When CsKCdPbO4 in P2/m is calculated with mBEEF, the formation energy per atom is -1.3 eV/atom.

When In2Ge2O7 in Fd-3m is calculated with TM, the formation energy per atom is -1.8 eV/atom.